Computed values

1. MoLaN$_{3}$ (space group Pmc2$_{1}$, no. 26): r2SCAN cell volume per atom 13.4 Å³ per atom
2. ordered Ag$_{2}$Si$_{0.5}$Ge$_{0.5}$O$_{3}$ (space group Cm, no. 8): PBEsol calculated bandgap 0.00 eV